DFT results

## Sr$_{3}$GeO (space group Pnma, No. 62)
r2SCAN+rVV10 results
ΔE$_{f}$: -1.64 eV atom⁻¹

## Ag$_{2}$BeSiTe$_{4}$ (space group I$\bar{4}$, No. 82), carriers: holes
HSE06 with spin-orbit coupling where it matters, at 300 K results
HSE06 density-of-states hole mass m$_{dh}$: 0.39 m₀